Calculated properties

We ran r2SCAN meta-GGA on AgAlLu [No. 189] and found that its bulk modulus K is 91 GPa. We ran r2SCAN+U on Co2FeO8Sr3 [No. 26] and found that its E_form is -2.1 eV per atom. We ran r2SCAN meta-GGA on CuGdOSe [No. 129] and found that its highest magnetic moment on any atom is 6.84 μB, its spontaneous magnetization is 0.00 T and its energy of the lowest non-ferromagnetic order relative to the ferromagnetic state is -4 meV per magnetic atom. When Fe7Pt [Im-3m] (double counting: fixed, kelvin: 1200) is calculated with PBEsol+DMFT at 1200 K with a fixed double counting, paramagnetic, the calculated paramagnetic-phase band gap from dynamical mean-field theory is 0.0 eV, the largest long-lived local moment along one axis in paramagnetic DMFT is 2.2 μB and the largest equal-time local moment along one axis in DMFT is 2.57 μB. We ran r2SCAN+rVV10 on Ca5Ga2As6 [Pbam] and found that its bulk modulus K is 56 GPa. We ran r2SCAN meta-GGA on LuNbO6Ra2 [No. 225] and found that its −ΔE_rxn with Si(s) is 1.10 eV per Si atom and its first-stage gravimetric Si uptake capacity is 6.4 %. When RbLaS2 [R-3m] is calculated with r2SCAN+rVV10, the mass density is 3.95 g/cm3, the decomposition energy (negative if stable) is -144 meV atom⁻¹ and the energy of cohesion is 4.99 eV per atom. When NaPbY [No. 216] is calculated with HSE06 hybrid DFT, the calculated electronic band gap is 1.1 eV.